Calculated properties

At the scalar-relativistic PBE0 level, an isolated pair of neutral C and Nb atoms (lowest electronic state found, head-on collision, by centre-of-mass energy) (remark: not checked against measurements) shows an apsis of the collision at 1000 eV of 0.3987 Å and an apsis of the collision at 3000 eV of 0.254 Å.

According to B3LYP-D4/C-PCM, the second intermediate in the aqueous cleavage of the Si-O bond of SiF2-O in the ring SiF2O(SiH2O) (a cluster model of strained SiO2) by HF (3 further explicit waters, etchant at 1 mol/L, associative path; at this point: adduct) has a distance between the central Si and the leaving O of 1.731 Å.

According to ωB97M-V//ωB97X-D3(BJ), the dissociation of Rh(N2)⁺ into Rh⁺ and N2 in the gas phase (remark: not checked against measurements; an atom's spin-orbit lowering may be too small) has a D(0 K) of 0.87 eV.

At the r2SCAN+rVV10//rev-vdW-DF2 level, the reaction Ru(acac)* + H* → Ru* + Hacac* on Ru(0001) (Hacac: acetylacetone (enol), acac: acetylacetonate) (remark: the same calculation in rev-vdW-DF2 missed its lab check) shows a ΔE‡ from the separately adsorbed reactants of 1.80 eV.

According to ωB97M-V/SMD//B3LYP-D4, HF-induced Si–C bond rupture in Si(OH)3-C(SiH3)3 (a molecular model of SiC or SiCO) in aqueous media (associative pathway, 3 additional explicit waters, etchant concentration 1 mol/L) (remark: this method missed its lab check; no saddle was found, so a constrained structure stands in for it) has a Gibbs energy of the second transition state relative to the separated reactants (Si-C breaks, 25 °C) of 108.6 kJ/mol.

At the CCSD(T)//ωB97X-D3(BJ) level, ion-pair production in the gas phase (e + NbO2(OH) → NbO2⁺ + OH⁻ + e) (remark: not checked against measurements; some of this molecule's thresholds have a large triples correction) shows a reaction threshold energy from thermochemistry at 0 K of 10.92 eV.

At the r2SCAN-D4//ωB97X-D3(BJ) level, the exit-channel complex of the gas-phase Nb(CH3)3Cl2 + Al(CH3)3 → Nb(CH3)4Cl + Al(CH3)2Cl ligand exchange (spin-zero state) (remark: not checked against measurements) shows a ΔH(298 K) relative to separated reactants of -60.2 kJ mol⁻¹.

At the PBE0-D3(BJ)//ωB97X-D3(BJ) level, the gas-phase dissociative ionization e⁻ + SiH(NEt2) → Si(NEt2) + H⁺ + 2 e⁻ (remark: not checked against measurements) shows a reaction threshold energy from thermochemistry at 0 K of 16.69 eV.

At the r2SCAN with semicore states level, an O atom (bonded to 3 In at 2.05 to 2.15 Å) in amorphous indium gallium zinc oxide with an atomic ratio of In:Ga:Zn = 3:1:2 (melt-quench model no. 5, without defects) (remark: such values missed their lab check; a learned potential made the glass) shows a ¹⁷O NMR quadrupolar coupling parameter C_Q of 5.60 MHz.

At the DFT-r2SCAN level, Pd3In [Pm-3m] (remark: not checked against measurements) shows a ρ₀λ figure of merit in the constant-mean-free-path approximation of 9.95 ×10⁻¹⁶ Ω m².

At the r2SCAN+rVV10 level, the reaction Si-Si + H2 → Si-H + H-Si of one molecule with one Si-Si bond in a-Si:H with C_H = 10 at.% (simulation cell: H12Si108) (at one 2.43 Å bond picked for a low product, with the attacked Si bonded to 4 Si, and the leaving Si to 4 Si at angles of 62°, 91° and 119° to the bond) (remark: this method missed its lab check on reaction energies; a learned potential made the glass; some cells of the glass have a lower form) shows a Gibbs free energy of reaction at 25 °C with each gas at 1 bar of -0.84 eV, a Gibbs free energy of reaction at 400 °C with each gas at 1 bar of -0.34 eV and a Gibbs free energy of reaction at 900 °C with each gas at 1 bar of 0.32 eV.

At the r2SCAN+rVV10//rev-vdW-DF2 level, the elementary step CH3C(CH2)CH3* + O* → CH3C(CH2)CH2* + OH* on Mo(321) (remark: the same calculation in rev-vdW-DF2 missed its lab check) shows a ΔE‡ from the separately adsorbed reactants of 1.22 eV.

At the DFT-r2SCAN level, a Ga atom (bonded to 4 O; 3.60 Å from the defect) at an O vacancy holding one H (charge -1; as H on metal; the missing O was bonded to 1 Ga and 3 Zn; nearest metals Zn at 1.8 Å, Zn at 1.9 Å, Zn at 2.0 Å, Ga at 3.0 Å and In at 3.3 Å) in InGaZnO4 (amorphous) (remark: such values missed their lab check; a learned potential made the glass; it may ionize in a larger cell; metals trap two of the electrons, and in HSE06 such forms are almost never as stable as charge +1) shows a ⁷¹Ga quadrupolar coupling constant C_Q of 18.6 MHz and a η (EFG) of 0.60.

At the DFT-HSE06 level, a Sn substitutional on P in zinc-blende BP shows a d_min(Sn–B), q = 0 of 2.14 Å, a tin displacement from the lattice site in the 0 charge state of 0.04 Å, a d_min(Sn–B), q = -1 of 2.15 Å and a tin displacement from the lattice site in the -1 charge state of 0.00 Å.

According to PBE0-D3(BJ)//ωB97X-D3(BJ), dissociative electron attachment to gas-phase Mo(O)H yielding O⁻ and MoH (remark: not checked against measurements) has a reaction threshold energy from thermochemistry at 0 K of 4.25 eV.

According to ωB97M-V//ωB97X-D3(BJ), the gas-phase dissociative electron attachment e⁻ + MeOCH2CH2OMe → CH3OCHCH2OCH3⁻ (as loosely held pieces) + H (parent molecule: 1,2-dimethoxyethane) (remark: not checked against measurements) has a reaction threshold energy from thermochemistry at 0 K of 2.68 eV.